crystal, space group, method, average QTAIM charge of Ba [e], average QTAIM charge of Ca [e]
BaCaMg₁₇, "R3m, no. 160", DFT-r2SCAN, 1.03, 1.34